Calculated properties

| crystal | space group | system | method | remark | highest phonon wavenumber at q = 0 (without LO–TO splitting) [cm-1] |
|---|---|---|---|---|---|
| CdZn3Se2Te2 | Cm | +2.4% biaxial strain in the (001) plane | PET-MAD-S 1.6+D3(BJ) (machine-learned potential) | without LO-TO splitting | 203 |
| AgHS | Aem2 | -0.75% biaxial strain in the (100) plane | r2SCAN+D3(BJ) | doubtful: it relaxed to a cell whose proportions differ from the given one's by over 8%; without LO-TO splitting | 2428 |
| C4N6 | Cmce | - | HSE06+D3(BJ) | without LO-TO splitting | 2400 |
| Al4NAs3 | Amm2 | - | GFN1-xTB (tight binding) | doubtful: it relaxed to a cell whose proportions differ from the given one's by over 8%; without LO-TO splitting | 469 |
| K3In2I5 | C2/m | - | DFT-PBEsol | without LO-TO splitting | 118 |
| Sn2Ge9C | P3m1 | - | SevenNet-0 (machine-learned potential) | doubtful: it relaxed to a cell whose proportions differ from the given one's by over 8%; without LO-TO splitting | 509 |
| Cd2Be4S3Se3 | P3m1 | - | DFT-PBEsol | without LO-TO splitting | 633 |
| MgSbTe2Br | C2/m | - | hybrid DFT (HSE06) | without LO-TO splitting | 240 |
| SrCaO4 | P2/c | - | hybrid DFT (HSE06) | without LO-TO splitting | 953 |
| ScAuGaAl4 | P4/mmm | - | hybrid DFT (HSE06) | without LO-TO splitting | 325 |
| WMoSi2C4 | P3m1 | -1% uniaxial strain parallel to [0001] | PET-OMat-S (machine-learned potential) | without LO-TO splitting | 804 |
| HfZr2N | C2 | +1% uniaxial strain along [100] | MACE-MPA-0 (machine-learned potential) | without LO-TO splitting | 469 |